Zn2(CN2)Cl2 (C2/m) | r²SCAN+D4 | energy of formation: -0.67 eV/atom
ScPtZnAl (F-43m) | DFT (r2SCAN) | energy of formation: -0.85 eV/atom
Mg2HgTe3 (I-4m2) | r²SCAN+rVV10 | energy of formation: -0.73 eV/atom
Ba5O4(O2) (I4mm) | DFT (r2SCAN) | energy of formation: -2.56 eV/atom
Ga2ICl7 (C2) | r²SCAN+rVV10 | energy of formation: -1.12 eV/atom
HoScB4 (Immm) | DFT (r2SCAN) | energy of formation: -0.76 eV/atom
LaTiNbO6 (R3) | DFT (r2SCAN) | energy of formation: -3.28 eV/atom
yttrium oxytungstate (Y2WO6) (P212121) | DFT (r2SCAN) | energy of formation: -3.31 eV/atom; vs observed: Y2WO6 (P2/c): formation enthalpy = -2929 kJ/mol
Zr6PdSb2 (P-62m) | DFT (r2SCAN) | energy of formation: -0.68 eV/atom
BaNiP (P63/mmc) | DFT (r2SCAN) | energy of formation: -0.86 eV/atom
Li4Zn5Si3 (Pmm2) | r²SCAN+rVV10 | energy of formation: -0.10 eV/atom
scandium bismuthide (ScBi) (P63/mmc) | DFT-PBEsol | energy of formation: -0.74 eV/atom
CaCdGe2N4 (I-4) | DFT (r2SCAN) | energy of formation: -0.44 eV/atom
Ge4Te3Se (R3m) | r²SCAN+rVV10 | energy of formation: -0.07 eV/atom
Au2GaAl3 (I-42d) | DFT (r2SCAN) | energy of formation: -0.42 eV/atom
CaAcN3 (Cm) | DFT-PBEsol | energy of formation: -0.79 eV/atom